HSE06 at r2SCAN's lattice predicts that the Ge$_\text{In}$–Si$_\text{In}$ complex in bixbyite indium oxide (space group Ia-3) (charge +2, C1 symmetry) has a ⟨d(Si–O)⟩ over 4 O neighbors of the defect Si of 1.685 Å.
rev-vdW-DF2 gives ethanethiol adsorbed on clean Nb(110) (coverage 0.81 per nm², reacted: split into C2H5S (on Nb) and H (on Nb), 1 S-H bond opened) (remark: the same calculation in r2SCAN+rVV10 missed its lab check; other products may be lower) an E$_{ads}$ for reactive adsorption from the gas phase (negative if exothermic) of -3.84 eV.
harmonic transition-state theory on RPBE//rev-vdW-DF2 predicts that the reaction Ru(C6H6)(tmm)* → Ru(C6H6)* + tmm* on Ru(0001) precovered with 3.1 tmm per nm² (1.59 nm² cell, tmm: trimethylenemethane) (remark: only an estimate, as no saddle converged; may be too fast, as any rise to the separated fragments isn't counted; the reactant is unbound in this method, so this means little) has a log10(k$_f$/s⁻¹) at 200 °C of -64.2, a log10(k$_f$/s⁻¹) at 300 °C of -50.6 and a log10(k$_f$/s⁻¹) at 400 °C of -41.1.
HSE06-D3(BJ)//r2SCAN+rVV10 predicts that the etch step (*CH2)(*O)2SiF + HF(g) + NH3(g) → (*CH2)(*O)SiF2 + *OH + NH3(g) (HF breaking the Si-O back bond, with NH3 as the proton's relay; CH2 in place of one of the site's O neighbours) on SiO$_2$(101) surface in the α-cristobalite phase with a silanol number of 4.9 OH/nm² (single silanols) (1.63 nm² cell) (remark: r2SCAN+rVV10 missed its lab check on barriers; a better way to the gas may need less; a higher saddle may lie on the way; a proton is already shared or passed in the adsorbed state) has an effective activation energy E$_a$,eff (largest rise from any state to any subsequent state, desorption included) of 2.04 eV.
B3LYP-D4/C-PCM with no outer waters predicts that aqueous-phase [Ba(C$_2$H$_5$O$_7$P$_2$)(H$_2$O)$_6$]− (distorted dodecahedral, singlet, ligand bound by 2 phosphoryl O, protonated at alcohol O and phosphoryl O; ligand, in any protonation state: 1-hydroxyethane-1,1-diphosphonate) has a shortest Ba–O(phosphoryl) bond length of 2.697 Å, a longest Ba–phosphoryl O bond length of 2.733 Å, a shortest Ba–O(water) distance of 2.815 Å and a longest Ba–O(aqua) distance of 2.938 Å.
PBEsol ΔSCF on r2SCAN+rVV10 geometries predicts that an N atom (in C2H6N; bonded to 2 C, and to 2 Au of the surface) of the adsorbed product of the step SiMe3(NMe2) → SiMe3* + NMe2* on uncovered (111) face of gold (coverage 0.86 per nm²) (remark: its lab check passed, but had no case like this; the real surface's full reconstruction is left out; the product may have lower forms) has a N 1s binding energy (referenced to the Fermi level, calibrated to one measured line) of 397.64 eV.
DFT-PBEsol predicts that interstitial B at the coincidence interface of Si-terminated CoSi2(111) with N-terminated wurtzite AlN(000-1) (one solute atom per 1.10 nm², matched at 9:13 surface cells, rotated by 13.9°, AlN strained by 0.7% and 0.7%) (remark: not checked against measurements; an idealized interface, with no sites tried inside the AlN; it's nearly two separate defects in one place; may depend strongly on the coverage) has a segregation energy from its most stable form, which pushes one Co off its site into an interstice, in bulk CoSi2 (negative if bound) (most stable site) of -0.94 eV.
RPBE on r2SCAN geometries gives Ta hopping between interstitial positions in HfC (hafnium carbide) (space group Fm-3m) (remark: not checked against measurements) a migration barrier in all three dimensions of 1.61 eV and a solution energy at the highest saddle point, relative to bulk Ta of 11.06 eV.
rev-vdW-DF2 gives a 4-atom Fe cluster on a free monolayer of MoS2, with one top S in 16 missing (lowest form found, unreacted with the surface) (remark: the same calculation in r2SCAN+rVV10 missed its lab check; rests on an intact structure that is metastable against reacting with the surface) a formation energy per metal atom (reference: bulk metal) of 1.44 eV and an E$_b$ = (E$_{slab}$ + n E$_{atom}$ − E$_{cluster}$/slab)/n of 3.59 eV.
HISS gives the point defect Tc$_\text{Al}$ in α-alumina (space group R-3c) (net spin 2 μB at charge 0 and 1 μB at charge -1) (remark: such values missed their lab check) a ΔE$_{rel}$ at q = 0, initial geometry q = -1 of 1.14 eV, a dimensionless Huang–Rhys coupling constant S for the defect relaxing in charge state 0 from its charge -1 geometry of 13, an effective phonon energy at charge 0, 0/-1 configuration coordinate of 79 meV, a ΔE$_{rel}$ at q = -1, initial geometry q = 0 of 1.13 eV, a dimensionless Huang–Rhys coupling constant S for the defect relaxing in charge state -1 from its charge 0 geometry of 13 and an effective phonon energy at charge -1, 0/-1 configuration coordinate of 77 meV.
DFT-r2SCAN predicts that CdTe (space group F-43m) doped with 9.0×10²⁰ cm⁻³ N occupying 6.25% of the Te sublattice (periodic array of neutral dopants, at the undoped r2SCAN+rVV10 lattice, no spin-orbit coupling) (remark: the same calculation in HSE06 missed its lab check) has a calculated change in E$_g$ on adding as many holes to the undoped host in jellium of 0.028 eV, a blue shift of the absorption edge of the undoped host at the same hole concentration in jellium of 0.413 eV, a m*$_h$,opt of the undoped host at matched carrier density with jellium compensation of 0.644 mₑ and an unscreened plasma energy of the pristine host with as many holes and a uniform compensating background charge of 1.39 eV.
ωB97M-V/SMD//B3LYP-D4 gives the aqueous cleavage of the Si-H bond of Si(OSiH3)2(SiH3)-H (a cluster model of silicon's native oxide) by HF with H3O⁺ (3 further explicit waters, etchant at 1 mol/L, its parts already together, associative path) (remark: this method missed its lab check) a G(reactant complex) − G(separated reactants) at 25 °C of 40.0 kJ mol⁻¹, a free energy of activation from the separated reactants to the first transition state at 25 °C (Si–F bond formation with 2 hydrogen transfers) of 67.0 kJ mol⁻¹, a ΔG(INT) vs. separated reactants (adduct, 25 °C) of 60.6 kJ mol⁻¹, a ΔG(TS2, Si–H cleavage + H transfer) vs. separated reactants at 25 °C of 83.4 kJ mol⁻¹ and a ΔG of the product complex vs. separated reactants (25 °C) of -83.5 kJ mol⁻¹.
HSE06 on r2SCAN geometries gives an In atom (bonded to 6 O; 3.16 Å from the defect) at interstitial H (charge +1; as a hydroxyl; nearest metals In at 2.4 Å, Zn at 2.5 Å, In at 2.6 Å, In at 2.7 Å and In at 3.0 Å) in a-InGaZnO (In:Ga:Zn = 5:1:6) (remark: such values missed their lab check, which had only other elements; a learned potential made the glass; the sign means little, as η is near 1) a ¹¹⁵In nuclear quadrupole coupling constant (C_Q) of -134 MHz.
ωB97M-V//ωB97X-D3(BJ) predicts that gaseous Ni(SiHCl2)Cl has a spin multiplicity of the ground state of 1.
harmonic transition-state theory on rev-vdW-DF2 predicts that the reaction Ir(CH2CHCH2)3* → Ir(CH2CHCH2)2(CH2CCH2)* + H* on Ir(111) precovered with 3.7 NH per nm² (1.61 nm² cell) (remark: this method missed its lab check on clean surfaces' barriers; the layer rearranges into a lower form than its reference; counts from the reactant's rearranged layer; the top may be too high, as its layer is in a higher form than the reactant's; the search may have missed a lower arrangement of the layer; the barrier may be too low, as DFT didn't follow the whole path; may be too fast, as any rise to the separated fragments isn't counted) has a log10(k$_f$/s⁻¹) at 200 °C of 9.6, a log10(k$_f$/s⁻¹) at 300 °C of 10.0 and a log10(k$_f$/s⁻¹) at 400 °C of 10.4.
ωB97M-V/SMD//B3LYP-D4 predicts that the fourth transition state in the aqueous cleavage of the Si-As bond of SiF3-AsH2 (a cluster model of arsenic-doped silicon) by OH⁻ (3 further explicit waters, etchant at 1 mol/L, associative path; at this point: H transfer) has a charge of the central Si in Knizia's intrinsic atomic orbital scheme of 2.05 e and a charge of the departing As atom in the intrinsic atomic orbital basis of -0.55 e.
BEEF-vdW + harmonic transition-state theory on rescaled rev-vdW-DF2 geometries and vibrations gives migration of the H atom deeper into Pd at its (111) surface (the most weakly bound atom of an adsorbed layer of 10.1 H atoms/nm² (6 per cell), with the others left on the surface, from its most stable site up to 2.15 Å deep to that 2.15 to 4.3 Å deep, no tunneling) (remark: not checked against measurements) a lg(k/s⁻¹) at 200 °C of 10.2, a lg(k/s⁻¹) at 300 °C of 10.6 and a lg(k/s⁻¹) at 400 °C of 10.9.
PBEsol + a Boltzmann size-effect model predicts that delafossite platinum cobaltate (averaged over orientations, single crystal with fully diffuse surfaces) (remark: not checked against measurements; its bulk resistivity comes from a calculation that missed its lab check; may not be converged) has a square-wire resistivity at 295 K and 5 nm linewidth of 9520 uOhm cm, a square-wire resistivity at 295 K and 10 nm linewidth of 5410 uOhm cm, a square-wire resistivity at 295 K and 20 nm linewidth of 3230 uOhm cm and a square-wire resistivity at 295 K and 50 nm linewidth of 1810 uOhm cm.
r2SCAN+rVV10 gives the etch step (*Si)CH3 → *SiH + CH2(g) (CH2 leaving; once the site has reacted with 2 H2) on 4H-SiC(000-1), with one H on each top C atom (0.98 nm² cell) (remark: may include the relief of strain in an etched pit; on the hexagonally stacked one of this polytype's two terraces) a vacuum-aligned highest occupied level of the product slab, free of gaseous products of -4.24 eV, a lowest unoccupied energy level of the slab relative to vacuum after the reaction step and removal of any gaseous product of -1.43 eV and an outward surface dipole change per cell from before to after the step, with any gas-phase product removed of 0.01 e Å.
ωB97M-V/C-PCM//B3LYP-D4 predicts that aqueous-phase Zn–O bond scission by HCl in the Zn(OH)(H$_2$O)$_2$–OZn(OH)(H$_2$O)$_2$ cluster model of In-, Ga-, Zn- or Sn-based oxides (IGZO, ITO, etc.) (3 further explicit waters, etchant at 1 mol/L, its parts already together, a path on which the metal first binds the new group) (remark: this method missed its lab check; includes the metal's uptake of water; the metal may hold too few waters; forms with a further bridge, which can be much lower, were left out) has a ΔG‡(TS2) with respect to the separated reactants for Zn–O bond scission at 25 °C of -72.1 kJ mol⁻¹.
PBE0-D3(BJ)/SMD//B3LYP-D4 gives the cleavage of the Si–O bond in the Hf silicate model cluster SiF$_3$-OHf(OH)$_3$ by aqueous OH⁻ (3 further explicit waters, etchant at 1 mol/L, an alternative to the lowest path found, associative path) (remark: this method missed its lab check; the metal has fewer neighbors than in many solids, so may react far more easily than its film; the metal may hold too few waters; forms with a further bridge, which can be much lower, were left out) an overall free-energy barrier ΔG‡ (25 °C, largest climb from the reactants or any earlier minimum) of 59.4 kJ mol⁻¹.
HSE06 ΔSCF gives an As atom (bonded to 1 H at 1.50 Å, 1 Al at 2.45 Å, 1 Ga at 2.52 Å and 1 In at 2.65 Å; bonded to the added H; 1.4 Å into the In0.5Ga0.5As from the interface) at a regular As-As bond with added 2 H (charge 0; 1.2 Å into the In0.5Ga0.5As from the interface) in a stack of Al$_2$O$_3$/As-terminated In$_{0.5}$Ga$_{0.5}$As(001) (remark: atoms' shifts narrowly missed their lab check; one small model of the interface; the alloy is an ordered stand-in; atoms move off their sites) an As 3d core-level shift (CLS) referenced to the same atom in the defect-free cell of 0.29 eV.
LAK on r2SCAN geometries gives a Ga atom (bonded to 4 O; 3.06 Å from the defect) at two interstitial H from a split H2 (charge 0; as one H on metal and a hydroxyl; the metals nearest to either H are In at 1.9 Å, In at 2.0 Å, In at 2.5 Å, In at 2.6 Å and In at 2.7 Å) in a-InGaZnO (In:Ga:Zn = 10:1:1) (remark: such values missed their lab check; a learned potential made the glass) a ⁷¹Ga quadrupolar coupling constant C_Q of 13.7 MHz.
DFT-r2SCAN predicts that the P$_\text{Si}$–Si$_\text{Hf}$ complex in zircon-type hafnium silicate (charge -1, C1 symmetry, atom: the defect's P, with 4 O as neighbours) has a maximum eigenvalue of the atom's 3×3 on-site Hessian block (all other atoms frozen) of 78.9 eV/Å², an on-site force constant along the intermediate principal axis (all other atoms fixed) of 60.1 eV/Å² and a lowest eigenvalue of the single-atom Hessian (all other atoms frozen) of 51.5 eV/Å².
binary-encounter-Bethe (BEB) theory on G0W0 levels//ωB97X-D3(BJ) gives gaseous In(NMe2)2 (name: bis(dimethylamido)indium) (remark: not checked against measurements) a total cross section for ionization by electron impact at 8 eV of 0.132 Å², a total cross section for ionization by electron impact at 10 eV of 1.12 Å², a total cross section for ionization by electron impact at 12 eV of 2.24 Å², a total cross section for ionization by electron impact at 15 eV of 4.49 Å², a total cross section for ionization by electron impact at 20 eV of 9.29 Å² and a total cross section for ionization by electron impact at 30 eV of 16.1 Å².
ωB97M-V//ωB97X-D3(BJ) predicts that the protolysis reaction ScBr$_3$(g) + CH$_3$C(O)OH(g) → Sc(CH$_3$C(O)O)Br$_2$(g) + HBr(g) (remark: this method missed its lab check on activation energies; the saddle lies below the separated products) has an activation enthalpy ΔH‡ at 298 K for the singlet pathway from isolated reactants of -75.1 kJ mol⁻¹.
DFT-PBEsol predicts that a free-standing 1.73 nm thick (100) film of Ni (nickel) (space group Fm-3m) (10 atomic layers) (remark: this method missed its lab check on elements' work functions) has a Φ of 5.05 eV.
harmonic transition-state theory on rev-vdW-DF2 gives the elementary reaction SiH$_3$Cl* → SiH$_2$Cl* + H* on the Si-terminated (111) surface of C54-phase TiSi$_2$ at a preadsorbed Br coverage of 8.8 nm⁻² (1.36 nm² cell) (remark: this method missed its lab check on clean surfaces' barriers; the layer has a lower arrangement that the search missed; the barrier may be too high, as the path starts above the reactants' lowest state; the surface itself rearranges; counts from the reactant's rearranged layer; the top may be too high, as its layer is in a higher form than the reactant's; the search may have missed a lower arrangement of the layer; may include a further rebuilding of the surface; the layer is metastable) a log10 of the reactive sticking coefficient at 300 °C, neglecting site blocking by the layer of -16.9.
HSE06-D3(BJ)//r2SCAN+rVV10 gives the reaction O-H* + Sn(NEtMe)4 → O-Sn(NEtMe)3* + HNEtMe (first ligand exchange) on rutile SnO$_2$(110), hydroxylated with 4.7 terminal OH/nm² and 4.7 bridging OH/nm² (1.29 nm² cell) (remark: not checked against measurements; sensitive to the slab's thickness) a reaction energy at the most stable site found, from separated reactants to separated products of -1.40 eV.
r2SCAN with a full core hole predicts that an O atom (neighbours Zn at 1.96 Å (which has 4 O), Zn at 1.97 Å (5 O), In at 2.14 Å (5 O), In at 2.15 Å (6 O)) in amorphous In-Ga-Zn oxide (In:Ga:Zn = 2:1:2) (defect-free, quenched sample 7, 1 eV broadening, energy scale calibrated to ZnO's measured peak) (remark: such values missed their lab check; a learned potential made the glass) has an E$_{onset}$ (O K-edge, σ = 0.25 Mb) of 532.08 eV, an O K-edge XAS intensity-weighted average energy (IWAE, 528–548 eV) of 538.80 eV, an O K-edge XAS peak position (1st of 4 peaks) of 533.3 eV, an O K-edge NEXAFS peak energy (2nd peak out of 4) of 535.5 eV, a position of the 3rd of 4 oxygen K-edge X-ray absorption peaks of 538.3 eV and an O K-edge XANES peak energy (peak 4 of 4) of 546.1 eV.
ωB97M-V//ωB97X-D3(BJ) predicts that gaseous NiClF has a spin multiplicity of the ground state of 3.
transition-state theory on r2SCAN+rVV10 predicts that the reaction B(C2H5)3(g) → B(C2H5)2* + C2H5* (dissociative adsorption; B(C2H5)2 goes to the N atom and C2H5 to the Al atom) at two bonded surface atoms (bare Al and bare N) on clean AlN(11-20) (1.07 nm² cell) (remark: this method missed its lab check on barriers) has a log10(k/s⁻¹) from the adsorbed state at 1100 °C of 11.3, a log10(k/s⁻¹) from the adsorbed state at 1350 °C of 11.6 and a log10(k/s⁻¹) from the adsorbed state at 1600 °C of 11.8.